DFT results

[DFT (PBEsol)] Co3Zn (11-20) (R-3m), film 5.0 angstroms in thickness: magnetic moment = 1.24 μB/atom
[DFT (r2SCAN)] Co2Pd7Ni5 (P3m1): density of states within about 0.4 eV of the Fermi level = 1.046 states/eV per atom, spin polarisation near the Fermi level = -65.79 %, largest spin moment on one atom = 2.201 μB